Calculated properties

Task: estimate the vdW-DF2 result for OH on Ir(111) bearing a (2×2) quarter layer of O at fcc sites (associative (non-dissociative) adsorption at 0.98 nm⁻²).
Answer: shortest interfacial O-Ir bond, adsorbate O to substrate Ir 2.01 Å